Computed values

At the r2SCAN level, Pd₃PtGe (C2/m, no. 12) shows a mean interband ε2 from 800 to 2500 nm of 46.
At the r2SCAN level, Zr2Pt9Al (P4/mmm) shows a mean interband ε2 from 800 to 2500 nm of 25.
According to r2SCAN, Ti5Ni4Ru (P4/mmm) has a mean interband ε2 from 800 to 2500 nm of 27.
At the r2SCAN level, NbAl (P2₁/m, no. 11) shows a mean interband ε2 from 800 to 2500 nm of 31.